compound  symmetry  system  theory  oxygen vacancy formation energy (oxygen-poor limit, EF at midgap) [eV]
MgGaAlO4  P4122  O vacancy  the study of a defect (r²SCAN, against HSE06's band edges)  1.78
β-MgMoO4  -  O-site vacancy (VO)  the study of a defect (r²SCAN, against HSE06's band edges)  1.33
monoclinic MgMo2O7 (magnesium molybdenum oxide)  P2_1/c  O-site vacancy (VO)  the study of a defect (r²SCAN, against HSE06's band edges)  1.39
orthorhombic KLiO (potassium lithium oxide)  Cmce  O-site vacancy (VO)  the study of a defect (r²SCAN, against HSE06's band edges)  1.52
monoclinic Na3InO3 (sodium indium oxide)  P2_1/c  O-site vacancy (VO)  the study of a defect (r²SCAN, against HSE06's band edges)  -0.78